Task: estimate the r²SCAN result for a near-interface O vacancy complexed with 2 F atoms at o-HfO2(100)/a-SiO2 (0.3 Å into the orthorhombic HfO2 from interface 1) (remark: one site in one model; involves a charge at which the stack's own anions bond to each other; the same calculation in HSE06 missed its lab check).
Answer: transition level above valence band of orthorhombic HfO2 (+2/0) 0.61 eV